Relaxed structures from a DFT study of CH3 adsorbed on Ni-terminated δ-Ni2Si(100) (axes b < a < c) precovered with 5.7 Cl per nm²

They can include metastable forms and reference structures, such as a clean host or a free molecule. Learned potentials proposed many of the starting structures, and made any amorphous part.

A slab (CCl6H3Ni48Si24), relaxed in rev-vdW-DF2 with the first 32 atoms held:
82
Lattice="10.2355 0 0 -0.551 10.2207 0 0 0 22.5" pbc="T T F"
Ni 0.311 1.679 6
Ni 7.85 4.234 6
Ni 5.154 6.789 6
Ni 2.457 9.344 6
Ni 4.737 0.949 6.646
Ni 2.041 3.504 6.646
Ni 9.58 6.059 6.646
Ni 6.883 8.614 6.646
Si 9.008 0.055 6.872
Si 6.311 2.61 6.872
Si 3.615 5.165 6.872
Si 0.918 7.72 6.872
Si 2.542 1.332 7.232
Si -0.155 3.887 7.232
Si 7.384 6.443 7.232
Si 4.687 8.998 7.232
Ni 8.507 2.226 7.459
Ni 5.81 4.782 7.459
Ni 3.114 7.337 7.459
Ni 0.417 9.892 7.459
Ni 6.777 0.401 8.104
Ni 4.081 2.956 8.104
Ni 1.384 5.511 8.104
Ni 8.923 8.067 8.104
Ni 0.762 2.154 8.508
Ni 8.3 4.709 8.508
Ni 5.604 7.264 8.508
Ni 2.907 9.819 8.508
Ni 9.268 0.329 9.154
Ni 6.571 2.884 9.154
Ni 3.874 5.439 9.154
Ni 1.178 7.994 9.154
Si 4.979 1.21 9.294
Si 2.289 3.759 9.294
Si 9.828 6.326 9.299
Si 7.136 8.877 9.299
Si 8.741 2.488 9.778
Si 6.065 5.051 9.761
Si 3.362 7.584 9.778
Si 0.665 10.154 9.775
Ni 0.09 4.145 9.896
Ni 7.634 6.706 9.918
Ni 4.931 9.256 9.896
Ni 2.778 1.581 9.967
Ni 4.513 3.413 10.524
Ni 9.355 8.523 10.547
Ni 7.214 0.839 10.561
Ni 1.798 5.971 10.56
Ni 0.329 1.757 11.02
Ni 2.534 9.366 11.019
Ni 7.864 4.264 11.082
Ni 5.183 6.805 11.082
Ni 9.573 6.009 11.535
Ni 6.833 8.606 11.536
Ni 4.742 0.931 11.552
Ni 2.022 3.508 11.552
Si 6.284 2.581 11.913
Si 3.587 5.137 11.911
Si 0.862 7.678 11.963
Si 8.418 10.217 11.965
Ni 0.406 9.879 12.227
Si 2.579 1.372 12.343
Si -0.172 3.846 12.267
Si 7.355 6.413 12.264
Si 4.646 8.979 12.268
Ni 8.483 2.191 12.37
Ni 5.795 4.765 12.417
Ni 3.08 7.311 12.369
Ni 4.128 3.005 12.926
Ni 8.916 8.059 12.884
Ni 6.803 0.439 13.023
Ni 1.419 5.54 13.023
C 1.906 0.66 14.011
H 0.575 10.044 14.035
Cl 0.208 4.243 14.448
Cl 5.026 9.379 14.448
Cl 8.105 1.612 14.523
Cl 5.16 4.1 14.532
Cl 2.524 6.899 14.521
Cl 7.849 6.932 14.462
H 2.76 0.239 14.562
H 1.428 1.484 14.561

A slab (CCl6H3Ni48Si24), relaxed in rev-vdW-DF2 with the first 32 atoms held:
82
Lattice="10.2355 0 0 -0.551 10.2207 0 0 0 22.5" pbc="T T F"
Ni 0.311 1.679 6
Ni 7.85 4.234 6
Ni 5.154 6.789 6
Ni 2.457 9.344 6
Ni 4.737 0.949 6.646
Ni 2.041 3.504 6.646
Ni 9.58 6.059 6.646
Ni 6.883 8.614 6.646
Si 9.008 0.055 6.872
Si 6.311 2.61 6.872
Si 3.615 5.165 6.872
Si 0.918 7.72 6.872
Si 2.542 1.332 7.232
Si -0.155 3.887 7.232
Si 7.384 6.443 7.232
Si 4.687 8.998 7.232
Ni 8.507 2.226 7.459
Ni 5.81 4.782 7.459
Ni 3.114 7.337 7.459
Ni 0.417 9.892 7.459
Ni 6.777 0.401 8.104
Ni 4.081 2.956 8.104
Ni 1.384 5.511 8.104
Ni 8.923 8.067 8.104
Ni 0.762 2.154 8.508
Ni 8.3 4.709 8.508
Ni 5.604 7.264 8.508
Ni 2.907 9.819 8.508
Ni 9.268 0.329 9.154
Ni 6.571 2.884 9.154
Ni 3.874 5.439 9.154
Ni 1.178 7.994 9.154
Si 4.985 1.214 9.282
Si 2.282 3.769 9.295
Si 9.832 6.314 9.294
Si 7.134 8.876 9.282
Si 8.751 2.484 9.768
Si 6.052 5.037 9.78
Si 3.357 7.594 9.764
Si 0.659 10.148 9.779
Ni 2.788 1.587 9.894
Ni 7.625 6.702 9.894
Ni 4.932 9.256 9.899
Ni 0.082 4.137 9.957
Ni 1.788 5.938 10.509
Ni 7.202 0.848 10.556
Ni 4.491 3.432 10.564
Ni 9.376 8.503 10.564
Ni 0.326 1.702 11.07
Ni 7.874 4.25 11.07
Ni 5.221 6.814 11.072
Ni 2.478 9.413 11.072
Ni 4.726 0.938 11.522
Ni 2.044 3.448 11.527
Ni 9.524 6.06 11.526
Ni 6.873 8.603 11.523
Si 8.973 0.015 11.899
Si 6.274 2.573 11.899
Si 3.552 5.116 12.012
Si 0.874 7.655 12.011
Ni 3.086 7.307 12.155
Si 4.662 8.971 12.246
Si 2.513 1.29 12.254
Si -0.189 3.853 12.307
Si 7.344 6.412 12.253
Ni 8.468 2.185 12.397
Ni 5.777 4.741 12.384
Ni 0.379 9.856 12.385
Ni 1.367 5.493 12.837
Ni 6.792 0.416 13.012
Ni 4.117 2.961 13.019
Ni 8.925 8.104 13.019
C 0.227 4.291 14.191
Cl 2.89 1.678 14.439
Cl 7.711 6.808 14.438
Cl 4.988 9.314 14.422
Cl 7.989 1.679 14.526
Cl 5.278 4.243 14.533
H 0.981 5.084 14.531
Cl -0.091 9.329 14.534
H 0.591 3.355 14.638
H 9.509 4.605 14.639

A slab (CCl6H3Ni48Si24), relaxed in rev-vdW-DF2 with the first 32 atoms held:
82
Lattice="10.2355 0 0 -0.551 10.2207 0 0 0 22.5" pbc="T T F"
Ni 0.311 1.679 6
Ni 7.85 4.234 6
Ni 5.154 6.789 6
Ni 2.457 9.344 6
Ni 4.737 0.949 6.646
Ni 2.041 3.504 6.646
Ni 9.58 6.059 6.646
Ni 6.883 8.614 6.646
Si 9.008 0.055 6.872
Si 6.311 2.61 6.872
Si 3.615 5.165 6.872
Si 0.918 7.72 6.872
Si 2.542 1.332 7.232
Si -0.155 3.887 7.232
Si 7.384 6.443 7.232
Si 4.687 8.998 7.232
Ni 8.507 2.226 7.459
Ni 5.81 4.782 7.459
Ni 3.114 7.337 7.459
Ni 0.417 9.892 7.459
Ni 6.777 0.401 8.104
Ni 4.081 2.956 8.104
Ni 1.384 5.511 8.104
Ni 8.923 8.067 8.104
Ni 0.762 2.154 8.508
Ni 8.3 4.709 8.508
Ni 5.604 7.264 8.508
Ni 2.907 9.819 8.508
Ni 9.268 0.329 9.154
Ni 6.571 2.884 9.154
Ni 3.874 5.439 9.154
Ni 1.178 7.994 9.154
Si 4.981 1.217 9.3
Si 2.295 3.761 9.3
Si 9.828 6.321 9.296
Si 7.131 8.876 9.296
Si 8.751 2.476 9.787
Si 6.054 5.039 9.777
Si 3.349 7.594 9.787
Si 0.671 10.16 9.765
Ni 0.087 4.145 9.894
Ni 7.624 6.696 9.918
Ni 4.932 9.253 9.894
Ni 2.79 1.595 9.957
Ni 4.517 3.416 10.545
Ni 9.349 8.516 10.523
Ni 7.188 0.862 10.56
Ni 1.822 5.947 10.56
Ni 7.907 4.267 11.028
Ni 5.184 6.848 11.028
Ni 0.343 1.697 11.078
Ni 2.473 9.377 11.078
Ni 4.747 0.892 11.533
Ni 1.984 3.51 11.533
Ni 9.575 6.029 11.553
Ni 6.853 8.608 11.553
Si 8.972 0.018 11.904
Si 0.884 7.682 11.904
Si 6.245 2.563 11.995
Si 3.572 5.096 11.995
Si 2.519 1.309 12.315
Si -0.203 3.858 12.264
Ni 5.786 4.756 12.266
Si 7.421 6.482 12.291
Si 4.66 8.949 12.264
Ni 8.465 2.195 12.358
Ni 3.085 7.293 12.358
Ni 0.391 9.865 12.384
Ni 4.056 2.93 12.864
Ni 8.956 8.102 12.934
Ni 6.813 0.415 13.025
Ni 1.395 5.548 13.025
C 2.926 1.737 14.211
Cl 6.657 5.676 14.221
Cl 0.172 4.259 14.45
Cl 5.04 9.344 14.45
Cl 7.944 1.752 14.517
Cl 2.671 6.748 14.516
Cl -0.209 9.231 14.511
H 3.676 2.526 14.567
H 3.285 0.795 14.651
H 1.967 2.046 14.652

A slab (CCl6H3Ni48Si24), relaxed in rev-vdW-DF2 with the first 32 atoms held:
82
Lattice="10.2355 0 0 -0.551 10.2207 0 0 0 22.5" pbc="T T F"
Ni 0.311 1.679 6
Ni 7.85 4.234 6
Ni 5.154 6.789 6
Ni 2.457 9.344 6
Ni 4.737 0.949 6.646
Ni 2.041 3.504 6.646
Ni 9.58 6.059 6.646
Ni 6.883 8.614 6.646
Si 9.008 0.055 6.872
Si 6.311 2.61 6.872
Si 3.615 5.165 6.872
Si 0.918 7.72 6.872
Si 2.542 1.332 7.232
Si -0.155 3.887 7.232
Si 7.384 6.443 7.232
Si 4.687 8.998 7.232
Ni 8.507 2.226 7.459
Ni 5.81 4.782 7.459
Ni 3.114 7.337 7.459
Ni 0.417 9.892 7.459
Ni 6.777 0.401 8.104
Ni 4.081 2.956 8.104
Ni 1.384 5.511 8.104
Ni 8.923 8.067 8.104
Ni 0.762 2.154 8.508
Ni 8.3 4.709 8.508
Ni 5.604 7.264 8.508
Ni 2.907 9.819 8.508
Ni 9.268 0.329 9.154
Ni 6.571 2.884 9.154
Ni 3.874 5.439 9.154
Ni 1.178 7.994 9.154
Si 4.991 1.208 9.287
Si 2.286 3.771 9.287
Si 9.827 6.321 9.283
Si 7.131 8.875 9.284
Si 8.747 2.486 9.783
Si 6.062 5.048 9.761
Si 3.36 7.59 9.782
Si 0.67 10.159 9.758
Ni 2.789 1.594 9.89
Ni 0.083 4.143 9.905
Ni 7.632 6.705 9.919
Ni 4.929 9.249 9.904
Ni 4.508 3.408 10.517
Ni 9.361 8.53 10.539
Ni 7.217 0.836 10.555
Ni 1.794 5.974 10.555
Ni 0.325 1.67 11.073
Ni 7.861 4.269 11.088
Ni 5.187 6.802 11.089
Ni 2.447 9.357 11.073
Ni 4.726 0.89 11.525
Ni 1.982 3.49 11.526
Ni 9.559 6.049 11.523
Ni 6.873 8.593 11.524
Si 6.255 2.555 11.896
Si 3.563 5.106 11.897
Si 8.993 0.001 11.953
Si 0.866 7.702 11.952
Si 2.534 1.323 12.198
Si 10.024 3.859 12.258
Si 7.351 6.407 12.281
Si 4.661 8.94 12.258
Ni 8.463 2.184 12.364
Ni 5.761 4.729 12.397
Ni 3.074 7.29 12.364
Ni 0.406 9.879 12.513
Ni 4.054 2.927 12.907
Ni 6.792 0.417 13.004
Ni 1.399 5.527 13.004
Ni 8.995 8.142 12.973
Cl 0.17 4.251 14.428
Cl 7.771 6.851 14.437
C -0.23 9.205 14.426
Cl 5.032 9.342 14.428
H 0.548 10.028 14.386
Cl 7.995 1.665 14.516
Cl 5.121 4.053 14.496
Cl 2.584 6.793 14.517
H 0.248 8.379 14.969
H 9.156 9.635 14.973

A slab (CCl6H3Ni48Si24), relaxed in rev-vdW-DF2 with the first 32 atoms held:
82
Lattice="10.2355 0 0 -0.551 10.2207 0 0 0 22.5" pbc="T T F"
Ni 0.311 1.679 6
Ni 7.85 4.234 6
Ni 5.154 6.789 6
Ni 2.457 9.344 6
Ni 4.737 0.949 6.646
Ni 2.041 3.504 6.646
Ni 9.58 6.059 6.646
Ni 6.883 8.614 6.646
Si 9.008 0.055 6.872
Si 6.311 2.61 6.872
Si 3.615 5.165 6.872
Si 0.918 7.72 6.872
Si 2.542 1.332 7.232
Si -0.155 3.887 7.232
Si 7.384 6.443 7.232
Si 4.687 8.998 7.232
Ni 8.507 2.226 7.459
Ni 5.81 4.782 7.459
Ni 3.114 7.337 7.459
Ni 0.417 9.892 7.459
Ni 6.777 0.401 8.104
Ni 4.081 2.956 8.104
Ni 1.384 5.511 8.104
Ni 8.923 8.067 8.104
Ni 0.762 2.154 8.508
Ni 8.3 4.709 8.508
Ni 5.604 7.264 8.508
Ni 2.907 9.819 8.508
Ni 9.268 0.329 9.154
Ni 6.571 2.884 9.154
Ni 3.874 5.439 9.154
Ni 1.178 7.994 9.154
Si 4.984 1.208 9.296
Si 2.29 3.771 9.301
Si 9.833 6.322 9.301
Si 7.129 8.875 9.296
Si 8.762 2.495 9.747
Si 6.056 5.029 9.789
Si 3.356 7.592 9.777
Si 0.651 10.15 9.789
Ni 2.784 1.588 9.899
Ni 0.096 4.152 9.918
Ni 7.626 6.698 9.899
Ni 4.923 9.247 9.928
Ni 7.198 0.845 10.504
Ni 4.494 3.415 10.563
Ni 1.817 5.969 10.556
Ni 9.359 8.504 10.563
Ni 5.216 6.823 11.025
Ni 2.487 9.408 11.025
Ni 0.31 1.71 11.09
Ni 7.882 4.234 11.09
Ni 4.706 0.949 11.55
Ni 2.032 3.449 11.537
Ni 9.526 6.048 11.537
Ni 6.885 8.583 11.55
Si 8.969 0.022 11.925
Si 6.28 2.569 11.924
Si 3.55 5.121 11.981
Si 0.878 7.653 11.98
Si 2.516 1.283 12.268
Si -0.196 3.844 12.255
Si 7.337 6.414 12.268
Ni 3.096 7.318 12.259
Si 4.741 9.054 12.311
Ni 8.466 2.183 12.421
Ni 5.769 4.752 12.355
Ni 0.389 9.849 12.355
Ni 6.837 0.465 12.898
Ni 1.367 5.493 12.9
Ni 4.106 2.984 13.026
Ni 8.95 8.093 13.026
Cl 3.945 8.214 14.22
C 7.876 1.56 14.305
Cl 2.884 1.688 14.44
Cl 7.721 6.803 14.44
Cl 5.289 4.271 14.526
Cl 0.287 4.354 14.466
Cl -0.065 9.345 14.526
H 7.131 0.771 14.674
H 8.844 1.256 14.727
H 7.519 2.51 14.728

A slab (Cl6Ni48Si24), relaxed in rev-vdW-DF2 with the first 32 atoms held:
78
Lattice="10.2355 0 0 -0.551 10.2207 0 0 0 22.5" pbc="T T F"
Ni 0.311 1.679 6
Ni 7.85 4.234 6
Ni 5.154 6.789 6
Ni 2.457 9.344 6
Ni 4.737 0.949 6.646
Ni 2.041 3.504 6.646
Ni 9.58 6.059 6.646
Ni 6.883 8.614 6.646
Si 9.008 0.055 6.872
Si 6.311 2.61 6.872
Si 3.615 5.165 6.872
Si 0.918 7.72 6.872
Si 2.542 1.332 7.232
Si -0.155 3.887 7.232
Si 7.384 6.443 7.232
Si 4.687 8.998 7.232
Ni 8.507 2.226 7.459
Ni 5.81 4.782 7.459
Ni 3.114 7.337 7.459
Ni 0.417 9.892 7.459
Ni 6.777 0.401 8.104
Ni 4.081 2.956 8.104
Ni 1.384 5.511 8.104
Ni 8.923 8.067 8.104
Ni 0.762 2.154 8.508
Ni 8.3 4.709 8.508
Ni 5.604 7.264 8.508
Ni 2.907 9.819 8.508
Ni 9.268 0.329 9.154
Ni 6.571 2.884 9.154
Ni 3.874 5.439 9.154
Ni 1.178 7.994 9.154
Si 4.983 1.216 9.286
Si 2.292 3.77 9.309
Si 9.832 6.324 9.308
Si 7.137 8.874 9.286
Si 8.754 2.487 9.768
Si 6.044 5.039 9.782
Si 3.358 7.595 9.764
Si 0.662 10.14 9.781
Ni 2.785 1.587 9.905
Ni 0.083 4.139 9.909
Ni 7.625 6.699 9.905
Ni 4.936 9.26 9.9
Ni 1.788 5.937 10.496
Ni 7.215 0.862 10.566
Ni 4.489 3.435 10.573
Ni 9.38 8.501 10.573
Ni 0.311 1.685 11.058
Ni 7.857 4.234 11.058
Ni 5.22 6.823 11.075
Ni 2.487 9.412 11.076
Ni 4.738 0.939 11.524
Ni 2.032 3.423 11.548
Ni 9.498 6.046 11.546
Ni 6.873 8.616 11.525
Si 8.973 0.027 11.917
Si 6.286 2.573 11.917
Si 3.53 5.105 12.049
Si 0.863 7.633 12.048
Si -0.172 3.87 12.227
Ni 3.079 7.3 12.155
Si 4.662 8.971 12.248
Si 2.524 1.275 12.272
Si 7.328 6.423 12.271
Ni 5.77 4.743 12.377
Ni 0.381 9.85 12.379
Ni 8.496 2.215 12.461
Ni 1.349 5.474 12.812
Ni 6.804 0.429 13.021
Ni 4.117 2.955 13.029
Ni 8.919 8.104 13.029
Cl 2.92 1.636 14.44
Cl 7.668 6.835 14.44
Cl 4.991 9.318 14.416
Cl 5.286 4.244 14.528
Cl -0.091 9.338 14.529
Cl 7.985 1.675 14.558
